First-principles data

With r²SCAN+rVV10, we obtain for a lone cobalt adatom on a pseudomorphic Ru monolayer film on Mo(110) (remark: probably depends on the cell's size; the added element's arrangement is assumed) a distance to the closest Ru atom at the transition state for the easiest surface hop of 2.30 Å, a hTS of the easiest hop (zero at the clean surface's outermost atom) of 1.06 Å, a net atomic charge from Bader analysis at the saddle of the easiest hop of 0.12 e and an adatom spin moment magnitude (Hirshfeld) at the lowest-barrier hopping saddle point of 1.98 μB.